Simulation summary

LDA predicts that a sheet of Sb4TeS5 has a mixing enthalpy ΔH_mix with respect to Sb2Te3 and Sb2S3 in the same 2D structure of 23.83 meV/atom.